Calculated properties

Compound, Space group, System, Theory, Remark, Result
LaCuZnGa2, I-4m2, -, HSEsol, -, DOS within ~0.2 eV of E_F 0.318 states/eV per atom
Co4PtNi, P6/mmm, at 12 GPa, DFT-r2SCAN, -, DOS within ~0.2 eV of E_F 0.747 states/eV per atom; spin polarisation in the vicinity of the Fermi level -66.37 %; highest spin moment of any atom 2.049 μ_B
AgCu2SbTe4, I-42m, +1.5% biaxial strain in the (110) plane, vdW-DF-cx, -, DOS within ~0.2 eV of E_F 0.273 states/eV per atom
GaWCN, P3m1, -, AM05, -, DOS within ~0.2 eV of E_F 0.240 states/eV per atom; average band velocity magnitude at E_F 4.520 10⁵ m/s
Ta4Pt3, P6/mmm, -, MS-PBEl, -, DOS within ~0.2 eV of E_F 0.542 states/eV per atom
RuCoNiAl3, P4mm, -, HSE12, -, DOS within ~0.2 eV of E_F 0.170 states/eV per atom
CaScCu2Pb2, P-3m1, +0.5% biaxial strain in the (0001) plane, DFT-HSE06, -, DOS within ~0.2 eV of E_F 0.344 states/eV per atom; average in-plane stress (σ_xx + σ_yy)/2 (tensile > 0) 0.748 GPa
HfSi4C5, Cm, -, HISS+SOC, -, DOS within ~0.2 eV of E_F 0.213 states/eV per atom
Y5In, P4/mmm, -, PBEsol+SOC, -, DOS within ~0.2 eV of E_F 1.266 states/eV per atom
ZnSc2In, Cmcm, -, DFT-r2SCAN, "doubtful: the cells may differ in a second way, such as a distortion that only some of them made, so their differences needn't come from the stated change", DOS within ~0.2 eV of E_F 0.704 states/eV per atom
NiSbAs, Pmn21, -, DFT-PBEsol, -, DOS within ~0.2 eV of E_F 0.433 states/eV per atom
NbAuLi, Cmme, -, DFT-HSE06, -, DOS within ~0.2 eV of E_F 0.338 states/eV per atom
NiSn, Pm-3m, -, DFT-PBEsol, -, DOS within ~0.2 eV of E_F 0.554 states/eV per atom; average band velocity magnitude at E_F 6.024 10⁵ m/s
TaNi, P4/nmm, +1.5% biaxial strain in the (001) plane, DFT-HSE06, -, DOS within ~0.2 eV of E_F 0.412 states/eV per atom; average band velocity magnitude at E_F 5.578 10⁵ m/s; total energy per atom referenced to zero strain 6.997 meV per atom; average in-plane stress (σ_xx + σ_yy)/2 (tensile > 0) 5.175 GPa
Ti2TaSb, P4/mmm, at the lattice parameters of Ti2TaBi, TM, -, DOS within ~0.2 eV of E_F 0.760 states/eV per atom; average band velocity magnitude at E_F 3.281 10⁵ m/s
Mn3Fe5, R32, -, DFT-r2SCAN, -, DOS within ~0.2 eV of E_F 0.671 states/eV per atom; spin polarisation in the vicinity of the Fermi level -55.32 %; highest spin moment of any atom 3.507 μ_B